Simulation summary

4H-CSi, Ti_Si-O_i associate, 4H polytype, charge +1, spin 1/2, on the quasi-cubic site of Si, about Cs symmetry, nucleus: Si with 4 C at 1.87 to 1.91 Å, 4.75 Å from the atom with the most spin by r2SCAN on HSE06 geometries (remark: the isotropic part lacks core polarization) → A_iso(²⁹Si) -18.1 MHz, ²⁹Si dipolar hyperfine coupling T (A∥ = a_iso + 2T) -3.35 MHz
gas-phase dissociative ionization e⁻ + CoCp(py) → Co(py) + Cp⁺ + 2 e⁻, py: pyridine by r2SCAN-D4//ωB97X-D3(BJ) (remark: not checked against measurements) → thermochemical reaction threshold ΔE(0 K) 11.98 eV